## indium gallium oxide (amorphous, 1 In per 2 Ga), In atom (bonded to 5 O at 2.05 to 2.27 Å), non-defective cell, melt-quench realization 2
LAK on r2SCAN geometries results
remark: such values missed their lab check, which had only other elements; a learned potential made the glass
quadrupole coupling C_Q of ¹¹⁵In: -303 MHz